Calculations on a C atom (bonded to 2 H and 2 C; one of 2 alike) of intact adsorbed BuNH2 on hydroxylated anatase TiO2(001) slab with 4.7 terminally bound OH per nm² of surface (θ = 0.78 nm⁻²) with r2SCAN+rVV10 (remark: the real surface's full reconstruction is left out; at best metastable, as a reacted form is lower) yield a bond length d(C-H) of 1.10 Å, an interatomic distance between bonded C atoms of 1.52 Å and a perpendicular height above the outermost heavy atom of the adsorbate-free substrate of 2.7 Å.
With r2SCAN+rVV10, we obtain for a C atom (in C2H5Ga; bonded to 2 H, C and Ga) of reacted GaEt3 (split into C2H5Ga (on Pt) and 2 × C2H5 (on Pt)) on uncovered (111) face of platinum (θ = 0.94 nm⁻²) (remark: other products may be lower) a bond length d(C-H) of 1.09 Å, an interatomic distance between bonded C atoms of 1.53 Å, a bond length d(C-Ga) of 1.95 Å and a perpendicular height above the outermost heavy atom of the adsorbate-free substrate of 3.8 Å.
With r2SCAN+rVV10, we obtain for a C atom (in a molecule with no bond to the surface; bonded to 3 H and C; one of 2 alike) of intact adsorbed iPrOH on a-Si3N4 with 4.3 NH2 sites and 4.3 NH sites per nm² of surface (θ = 0.86 nm⁻²) (remark: one small patch, and a learned potential made the glass; the surface is metastable, as it has a lower form) a bond length d(C-H) of 1.09 Å, an interatomic distance between bonded C atoms of 1.52 Å and a perpendicular height above the outermost heavy atom of the adsorbate-free substrate of 1.3 Å.
With r2SCAN+rVV10, we obtain for a C atom (bonded to 3 H and N) of intact adsorbed MeNH2 on Ru(0001), with a full layer of H in fcc hollows (coverage 0.99 per nm²) a bond length d(C-H) of 1.09 Å, a bond length d(C-N) of 1.47 Å and a perpendicular height above the outermost heavy atom of the adsorbate-free substrate of 3.3 Å.
With r2SCAN+rVV10, we obtain for a C atom (bonded to 3 H and C; one of 4 alike) of intact adsorbed Hf(NEtMe)4 on amorphous InGaZnO4 with 6.9 OH per nm² (coverage 0.43 per nm²) (remark: one small patch, and a learned potential made the glass; the surface is metastable, as it has a lower form; at best metastable, as a reacted form is lower) a bond length d(C-H) of 1.09 Å, an interatomic distance between bonded C atoms of 1.53 Å and a perpendicular height above the outermost heavy atom of the adsorbate-free substrate of 5.0 Å.
With r2SCAN+rVV10, we obtain for a C atom (bonded to 3 H and C) of intact adsorbed AlH3(NEtMe2) on bare Cu(111) (coverage 1.14 per nm²) (remark: at best metastable, as a reacted form is lower) a bond length d(C-H) of 1.09 Å, an interatomic distance between bonded C atoms of 1.52 Å and a perpendicular height above the outermost heavy atom of the adsorbate-free substrate of 4.1 Å.
With r2SCAN+rVV10, we obtain for a C atom (in C4H10Ga; bonded to 3 H and C; one of 2 alike) of the adsorbed product of the step O-H* + GaEt3 → O-GaEt2* + C2H6 on hydroxylated rutile SnO2(110) slab, 4.7 terminal OH and 4.7 μ-OH per nm² (θ = 0.78 nm⁻²) (remark: the product may have lower forms) a bond length d(C-H) of 1.09 Å, an interatomic distance between bonded C atoms of 1.53 Å and a perpendicular height above the outermost heavy atom of the adsorbate-free substrate of 2.1 Å.
With r2SCAN+rVV10, we obtain for a C atom (in C5H16NSi, which has no bond to the surface; bonded to 3 H and N; C-N 1.49 Å) of reacted SiMe3(NMe2) (turned into C5H16NSi (with H from the slab, with no bond to the surface)) on OH-terminated amorphous Ta2O5 (4.7 OH nm⁻²) (θ = 0.79 nm⁻²) (remark: one small patch, and a learned potential made the glass; the surface is metastable, as it has a lower form; other products may be lower) a bond length d(C-H) of 1.09 Å and a perpendicular height above the outermost heavy atom of the adsorbate-free substrate of -0.5 Å.
With r2SCAN+rVV10, we obtain for a C atom (bonded to H, 2 C and Mg, and to Mo of the surface; one of 2 alike) of intact adsorbed MgCp2 on uncovered (110) face of molybdenum (θ = 0.89 nm⁻²) (remark: partly dissociated, with a bond stretched by over 18%) a bond length d(C-H) of 1.10 Å, an interatomic distance between bonded C atoms of 1.49 Å, a bond length d(C-Mg) of 2.44 Å, a C–Mo bond length to the surface of 2.18 Å and a perpendicular height above the outermost heavy atom of the adsorbate-free substrate of 2.4 Å.
With r2SCAN+rVV10, we obtain for a C atom (in C2H8AlN2; bonded to 3 H and C) of the adsorbed product of the step N-AlEt2* + N2H4 → N-AlEt(NHNH2)* + C2H6 (earlier: AlEt3 monomer binds at N-H and loses Et as C2H6) on AlN(10-10) with one NH2 adsorbed at each top-layer Al site and one H at each top-layer N site (θ = 1.08 nm⁻²) (remark: the product may have lower forms) a bond length d(C-H) of 1.09 Å, an interatomic distance between bonded C atoms of 1.54 Å and a perpendicular height above the outermost heavy atom of the adsorbate-free substrate of 2.7 Å.